Computed values

## antipolar Pbca Hf0.5Zr0.5O2 (100) slab in vacuum (6 cation layers), uncapped, 2×1 surface supercell, Hf and Zr each occupying every other cation plane, face indexed on a 10.0 × 5.2 × 5.1 Å lattice
HSE06 on r²SCAN+rVV10 geometries results
remark: not checked against measurements; the k-mesh can miss a band edge
mean electron affinity χ of the two faces, referenced to the bulk conduction band minimum: 3.69 eV